Calculated properties

Formula & Method & Valence offset (film less substrate) [eV] & Conduction offset (film less substrate) [eV] \\
\hline
Ag2SO4(011) on top of BaSnO3(110) & r²SCAN+rVV10 with HSE06 band edges & 0.177 & 0.755 \\
HfS2(0001) on top of BeSe(111)A & r²SCAN+rVV10 with HSE06 band edges & -1.31 & -2.80 \\
SrF2(110) on top of BaSnO3(100), coincidence cell 4 & r²SCAN+rVV10 with HSE06 band edges & -2.86 & 3.63 \\
cubic ZnS(110) on top of TiO2(110) (P42/mnm), coincidence cell 2 & r²SCAN+rVV10 with HSE06 band edges & 1.86 & 1.89 \\